Compound	Space group	System	Functional	Formation energy from the elements [eV atom⁻¹]	experimental value
Ta2SiNS4	P-3m1	-	r2SCAN+rVV10	-1.00	-
Hf₄N₅	C2/m, no. 12	-	DFT-PBE	-1.63	-
S₃SeSiSr₂	P2₁, no. 4	-	DFT-r2SCAN	-1.75	-
ClILa₂O₆	P2₁2₁2, no. 18	-	DFT-r2SCAN	-2.18	-
O₄SnW	Pmmn, no. 59	-	DFT-r2SCAN	-1.98	O4SnW (phase not stated): formation enthalpy = -1163 kJ/mol (298 K)
BCl₃Sc₃	Pm-3m, no. 221	-	DFT-r2SCAN	-1.57	-
F₆GaLi₃	R3, no. 146	-	DFT-PBEsol	-2.86	-
Ca3BN3	P4/mmm	-	DFT-HSE06	-1.08	-
BiNaTe₂	I4₁/amd, no. 141	-	r2SCAN+rVV10	-0.59	-
LiN₂V	R-3m, no. 166	-	DFT-r2SCAN	-0.93	-
SbSr	P6₃/mmc, no. 194	-	DFT-r2SCAN	-1.15	-
NaTlSe	Pnma	-	HSE06+D3	-0.80	-
As₂K₂Mo	R-3, no. 148	no spin	DFT-r2SCAN	-0.28	-
CdEr₂Ga₆Mg	Imm2, no. 44	-	DFT-r2SCAN	-0.43	-
HLi₄Si₂	Cmmm, no. 65	-	DFT-r2SCAN	-0.31	-
Cl₅CsLi₃Na	Pm, no. 6	-	PBE0	-1.97	-